DFT results

r2SCAN gives an O atom (bonded to 2 In and 1 Ga; 2.99 Å from the defect) at an O vacancy (charge +2; the missing O was bonded to 1 In, 1 Ga and 1 Zn; nearest metals In at 1.9 Å, Zn at 2.0 Å, Ga at 2.5 Å, Ga at 3.1 Å and Ga at 3.3 Å) in a-InGaZnO4 obtained at a quenching rate of 270 K ps⁻¹ (remark: not checked against measurements; a learned potential made the glass; without the cell's charged background, about 0.2 eV higher per unit of positive charge; with the core hole its sign may differ) an initial-state O 1s binding-energy shift (relative to its element's mean in the defect-free film) of -0.39 eV and an initial-state O 1s binding-energy shift (relative to the same atom without the defect) of -0.11 eV.